First-principles data

Sn on Ga's site with added H near the interface of amorphous SiO2 on amorphous InGaZnO4, 2.6 Å into the amorphous InGaZnO4 from interface 1 by HISS (remark: one site in one model; shallow levels aren't counted) => most stable charge state over the full E_F range of the a-InGaZnO4 bandgap 2 e
defect complex of an oxygen vacancy and an added fluorine atom near the a-Al2O3/a-InGaZnO4 heterointerface, 1.4 Å into the a-Al2O3 from interface 2 by HSE06 (remark: one site in one model; shallow levels aren't counted) => most stable charge state over the full E_F range of the a-InGaZnO4 bandgap 1 e
near-interfacial V_O in an amorphous HfO2/InGaZnO4 bilayer, both layers amorphous, 5.7 Å into the a-HfO2 from interface 1 by HSE06 (remark: one site in one model; shallow levels aren't counted; a lower structure may be missing) => most stable charge state over the full E_F range of the a-InGaZnO4 bandgap 2 e